Computed values

Within the mean of r²SCAN and BEEF-vdW, O2 on the oxygen-precovered (0001) surface of osmium (3/4 monolayer, -1.25% strain) is found to have a barrier to O2 dissociation of 0.80 eV, a reaction energy for dissociative O2 adsorption of -2.10 eV and an initial work function before O2 adsorbs of 6.21 eV.
O2/Zr(0001) with 3/8 ML coadsorbed oxygen (distant from the pair) was studied in PET-MAD (a learned potential), where its barrier to O2 dissociation equals 0.00 eV and its reaction energy for dissociative O2 adsorption equals -13.6 eV.
O2 on 1 ML W/Re(0001) at an oxygen coverage of 1/4 ML was studied in PET-MAD (a learned potential, free layers: 2, layers: 4), where its barrier to O2 dissociation equals 0.00 eV and its reaction energy for dissociative O2 adsorption equals -10.5 eV.
O2 on W(110), with oxygen at 3/8 ML, beside the pair was studied in PET-MAD (a learned potential), where its barrier to O2 dissociation equals 0.00 eV and its reaction energy for dissociative O2 adsorption equals -9.00 eV.
Within PET-MAD (a learned potential), O2 on an Os monolayer on Rh(111) under -2.5% strain with 3/4 ML of preadsorbed O is found to have a barrier to O2 dissociation of 0.00 eV and a reaction energy for dissociative O2 adsorption of -4.34 eV.
O2 on a monolayer of Pd on Pt(111), with oxygen at 3/8 ML, away from the pair was studied in the mean of r²SCAN and BEEF-vdW, where its barrier to O2 dissociation equals 0.53 eV, its reaction energy for dissociative O2 adsorption equals -0.484 eV and its initial work function before O2 adsorbs equals 6.18 eV.
Within PET-MAD (a learned potential), O2 on 1 ML Cu/Ni(111) at an oxygen coverage of 1/4 ML is found to have a barrier to O2 dissociation of 0.00 eV and a reaction energy for dissociative O2 adsorption of -1.65 eV.
Within PET-MAD (a learned potential), O2 on a monolayer of Rh on Nb(110), bare is found to have a barrier to O2 dissociation of 0.00 eV and a reaction energy for dissociative O2 adsorption of -6.23 eV.
O2 on 1/2 ML O/Sc(0001) was studied in r²SCAN (our DFT code, vacuum ang: 20), where its barrier to O2 dissociation equals 0.00 eV, its reaction energy for dissociative O2 adsorption equals -13.6 eV and its initial work function before O2 adsorbs equals 3.25 eV.
Within BEEF-vdW (Quantum ESPRESSO, free layers: 2, layers: 4), O2 on a Re monolayer on Os(0001) under -4.25% strain with 3/4 ML of preadsorbed O is found to have a barrier to O2 dissociation of 0.41 eV and a reaction energy for dissociative O2 adsorption of -5.05 eV.
Within PET-MAD (a learned potential), O2 on 1/4 ML O/Cu(111) is found to have a barrier to O2 dissociation of 0.00 eV and a reaction energy for dissociative O2 adsorption of -2.24 eV.
Within r²SCAN (VASP), O2 on 1/2 ML O/Al(111) is found to have a barrier to O2 dissociation of 0.00 eV, a reaction energy for dissociative O2 adsorption of -10.6 eV and an initial work function before O2 adsorbs of 4.18 eV.
Within PET-MAD (a learned potential), O2 on a monolayer of W on Ru(0001), bare is found to have a barrier to O2 dissociation of 0.00 eV and a reaction energy for dissociative O2 adsorption of -10.1 eV.
O2 on Rh(111), bare was studied in BEEF-vdW (VASP, free layers: 2, layers: 4), where its barrier to O2 dissociation equals 0.00 eV, its reaction energy for dissociative O2 adsorption equals -3.65 eV and its initial work function before O2 adsorbs equals 5.37 eV.
O2 on a Re monolayer on V(110) under -2.5% strain with 3/4 ML of preadsorbed O was studied in BEEF-vdW (Quantum ESPRESSO), where its barrier to O2 dissociation equals 0.35 eV and its reaction energy for dissociative O2 adsorption equals -3.60 eV.
Within the mean of r²SCAN and BEEF-vdW, O2 on monolayer copper supported on ruthenium (0001) at an oxygen coverage of 3/8 monolayer (oxygen placed next to the pair) is found to have a barrier to O2 dissociation of 0.43 eV, a reaction energy for dissociative O2 adsorption of 0.09 eV and an initial work function before O2 adsorbs of 6.26 eV.